## InB2P3 [R3], +2% biaxial strain in the (11-20) plane, other dimensions held
PBE results
electron effective mass m*: 0.41 m_e

## ordered YSc₀.₅In₀.₅N₂ [Cm, monoclinic]
PBEsol results
electron effective mass m*: 0.37 m_e

## InGaS2 [P63mc], -1.5% biaxial strain in the (0001) plane
r2SCAN+D3(BJ) results
remark: doubtful
electron effective mass m*: 0.49 m_e

## vanadium(II) chloride (VCl₂) [C2/m, monoclinic], (001) biaxial strain, ε = -3%
PBE+D3(BJ) results
remark: doubtful
electron effective mass m*: 1.59 m_e

## delafossite CuTaN2 [R-3m]
r2SCAN results
remark: doubtful
electron effective mass m*: 0.35 m_e

## ordered Hg₀.₅Zn₀.₅S₀.₆₂₅Se₀.₃₇₅ [Cm, monoclinic]
WC results
electron effective mass m*: 0.07 m_e

## zirconium silicate (ZrSiO₄) [P2₁2₁2, orthorhombic]
r2SCAN results
electron effective mass m*: 1.00 m_e

## Mg2ZnO3 [I4/mmm], +0.8% biaxial strain in the (001) plane
optB88-vdW results
electron effective mass m*: 0.29 m_e

## ordered Ga₀.₂₅Al₀.₇₅N [Cm, monoclinic]
PBEsol results
electron effective mass m*: 0.27 m_e

## Sc₂GeSnO₇ [Cm, monoclinic]
vdW-DF-cx results
electron effective mass m*: 0.50 m_e

## ordered Hf₀.₇₅Zr₀.₂₅O₂ [P1, triclinic], under +4.5% shear between [010] and [001]
PBE results
electron effective mass m*: 1.46 m_e

## ordered PbHf₀.₅Zr₀.₅O₃ [P4/mmm, tetragonal]
r2SCAN results
remark: doubtful
electron effective mass m*: 0.29 m_e